r²SCAN ΔSCF on r²SCAN+rVV10 geometries run on (101) surface of α-cristobalite SiO2 with a single-silanol density of 4.9 nm⁻², surface O atom (bonded to H and Si, and to Hf of the adsorbate; level with the adsorbate-free surface's top heavy atom) beside the adsorbed product of the step O-Hf(NEt2)3* → O-Hf(NEt2)(NEtCHMe)* + HNEt2 (earlier: Hf(NEt2)4 binds at O-H and loses NEt2 as HNEt2), adsorption density 0.61 nm⁻² (remark: its lab check passed, but had no case like this; the product may have lower forms) finished: core-level O 1s binding energy (from the vacuum level of the adsorbate-free surface, calibrated to one measured line) = 539.65 eV, core-level O 1s binding-energy shift (relative to the substrate's own line) = 1.68 eV, initial-state part of the O 1s shift (relative to the substrate's own line) = 1.57 eV, final-state (screening) part of the O 1s shift (relative to the substrate's own line) = 0.11 eV